{"compound": "WReB", "space_group": "C2/m, No. 12", "method": "DFT-r2SCAN", "shear modulus [GPa]": 156, "modulus of elasticity [GPa]": 408}
{"compound": "ScBeB", "space_group": "P-62m, No. 189", "method": "DFT-PBE", "shear modulus [GPa]": 108, "modulus of elasticity [GPa]": 255}
{"compound": "ScPdBe", "space_group": "Pnma, No. 62", "method": "DFT-r2SCAN", "shear modulus [GPa]": 42, "modulus of elasticity [GPa]": 112}
{"compound": "chalcopyrite LiInTe2", "method": "DFT-r2SCAN", "shear modulus [GPa]": 12, "modulus of elasticity [GPa]": 31}
{"compound": "NbNi2Si2", "space_group": "I4/mmm, No. 139", "method": "DFT-r2SCAN", "shear modulus [GPa]": 92, "modulus of elasticity [GPa]": 241}
{"compound": "MnCrO3(OH)", "space_group": "Pm", "method": "r2SCAN+U", "shear modulus [GPa]": 129, "modulus of elasticity [GPa]": 317}
{"compound": "W7Ir11Zn2", "space_group": "Pmm2, No. 25", "method": "DFT-PBE", "shear modulus [GPa]": 162.9}
{"compound": "Sc3TlC", "space_group": "Pm-3m", "method": "DFT-r2SCAN", "shear modulus [GPa]": 90.1, "modulus of elasticity [GPa]": 210}
{"compound": "BeB2O4", "space_group": "Cc", "system": "no spin", "method": "DFT-r2SCAN", "shear modulus [GPa]": 175, "modulus of elasticity [GPa]": 424}
{"compound": "cubic perovskite EuMoO3", "method": "DFT-PBE", "shear modulus [GPa]": 65, "modulus of elasticity [GPa]": 174}
{"compound": "VAs2", "space_group": "C2/m, No. 12", "method": "DFT-r2SCAN", "shear modulus [GPa]": 102, "modulus of elasticity [GPa]": 242}
{"compound": "Th3P4", "space_group": "I-43d, No. 220", "method": "DFT-r2SCAN", "shear modulus [GPa]": 60, "modulus of elasticity [GPa]": 153}
{"compound": "Mg6Sn2Si", "space_group": "Immm, No. 71", "method": "DFT-r2SCAN", "shear modulus [GPa]": 40, "modulus of elasticity [GPa]": 94}
{"compound": "MoOsB", "space_group": "Pnma, No. 62", "method": "DFT-PBE", "shear modulus [GPa]": 89, "modulus of elasticity [GPa]": 244}
{"compound": "CaNiBN", "space_group": "P4/nmm", "method": "DFT-PBE", "shear modulus [GPa]": 74, "modulus of elasticity [GPa]": 186}
{"compound": "CsNaCrO4", "space_group": "P3, No. 143", "method": "DFT-r2SCAN", "shear modulus [GPa]": 14.3, "modulus of elasticity [GPa]": 37}
{"compound": "HfCoGa", "space_group": "Pnma", "method": "DFT-PBE", "shear modulus [GPa]": 41.1, "modulus of elasticity [GPa]": 113}
{"compound": "EuMn2Si2", "space_group": "I4/mmm, No. 139", "method": "DFT-r2SCAN", "shear modulus [GPa]": 62.8, "modulus of elasticity [GPa]": 146}
{"compound": "marcasite-type RuP2", "space_group": "Pnnm, No. 58", "method": "DFT-r2SCAN", "shear modulus [GPa]": 152.5, "modulus of elasticity [GPa]": 365}
{"compound": "CoO(OH)", "space_group": "Pmn21", "system": "no spin", "method": "r2SCAN+U", "shear modulus [GPa]": 154, "modulus of elasticity [GPa]": 378}
{"compound": "Ti2ON", "space_group": "P4/mmm, No. 123", "method": "DFT-PBE", "shear modulus [GPa]": 132, "modulus of elasticity [GPa]": 336}
{"compound": "CuBe3", "space_group": "P3m1, No. 156", "method": "DFT-PBE", "shear modulus [GPa]": 115, "modulus of elasticity [GPa]": 268}
{"compound": "HfRu3B", "space_group": "Pm-3m, No. 221", "method": "DFT-r2SCAN", "shear modulus [GPa]": 156.9, "modulus of elasticity [GPa]": 392}
{"compound": "TlAuS", "space_group": "Pnma, No. 62", "method": "r2SCAN+rVV10", "shear modulus [GPa]": 16, "modulus of elasticity [GPa]": 44}
{"compound": "TlCoPt3O8", "space_group": "R-3m, No. 166", "method": "r2SCAN+rVV10", "shear modulus [GPa]": 31, "modulus of elasticity [GPa]": 79}
{"compound": "L12 VNi3", "method": "DFT-r2SCAN", "shear modulus [GPa]": 91, "modulus of elasticity [GPa]": 241}
{"compound": "CuBe", "space_group": "Pm-3m", "method": "DFT-r2SCAN", "shear modulus [GPa]": 81, "modulus of elasticity [GPa]": 206}
{"compound": "Pd6Au2B", "space_group": "P-3m1, No. 164", "method": "DFT-r2SCAN", "shear modulus [GPa]": 47, "modulus of elasticity [GPa]": 130}
{"compound": "Pt2CoGa", "space_group": "I4/mmm, No. 139", "method": "DFT-r2SCAN", "shear modulus [GPa]": 81.7, "modulus of elasticity [GPa]": 217}
{"compound": "HfRu9", "space_group": "Pmma, No. 51", "method": "DFT-r2SCAN", "shear modulus [GPa]": 138, "modulus of elasticity [GPa]": 358}
{"compound": "CaTiN2", "space_group": "R-3m, No. 166", "method": "DFT-r2SCAN", "shear modulus [GPa]": 145, "modulus of elasticity [GPa]": 348}
{"compound": "MgPd9TlPb", "space_group": "I4mm, No. 107", "method": "DFT-r2SCAN", "shear modulus [GPa]": 37, "modulus of elasticity [GPa]": 103}